Calculated properties

barium manganese arsenide (BaMn2As2) (space group #139), no spin
functional: PBEsol
mean density of states in a window of roughly ±0.4 eV centred on EF: 1.258 states/eV per atom
energy relative to the FM-initialized state: 215.2 meV per Mn atom

ReWS2Se2 (space group #156)
functional: PBE
mean density of states in a window of roughly ±0.4 eV centred on EF: 0.449 states/eV per atom
spin polarization near the Fermi level: 6.23 %
largest local spin magnetic moment μ_spin: 0.275 μB

LaCa3Ge8 (space group #115), +1% biaxial strain in the (100) plane
functional: r2SCAN
mean density of states in a window of roughly ±0.4 eV centred on EF: 0.293 states/eV per atom
E_strain: 0.476 meV/atom
average in-plane stress (tensile positive): 0.479 GPa

Sn4WTi (space group #43)
functional: PBEsol
mean density of states in a window of roughly ±0.4 eV centred on EF: 0.575 states/eV per atom

IrZrSi (space group #62), on the lattice of TaIrSi
functional: r2SCAN
mean density of states in a window of roughly ±0.4 eV centred on EF: 0.479 states/eV per atom

Co2GeSi (space group P21/c)
functional: LDA
remark: doubtful
mean density of states in a window of roughly ±0.4 eV centred on EF: 0.661 states/eV per atom

HfZrVN3 (space group P-3m1), P-3m1 order with 33% unlike pairs
functional: WC
mean density of states in a window of roughly ±0.4 eV centred on EF: 0.540 states/eV per atom

Ni3La7 (space group #186)
functional: AM05
mean density of states in a window of roughly ±0.4 eV centred on EF: 1.153 states/eV per atom

Sc3B5N8 (space group P3m1)
functional: r2SCAN+SOC
mean density of states in a window of roughly ±0.4 eV centred on EF: 0.301 states/eV per atom

NbTa3O8 (space group Cm)
functional: PBEsol
mean density of states in a window of roughly ±0.4 eV centred on EF: 0.280 states/eV per atom

VTi3O8 (space group #71), -0.5% uniaxial strain along [010]
functional: PBE
remark: doubtful
mean density of states in a window of roughly ±0.4 eV centred on EF: 0.279 states/eV per atom
spin polarization near the Fermi level: 90.28 %

VTaO5 (space group #65), on the lattice of TaNbO5
functional: r2SCAN
mean density of states in a window of roughly ±0.4 eV centred on EF: 0.144 states/eV per atom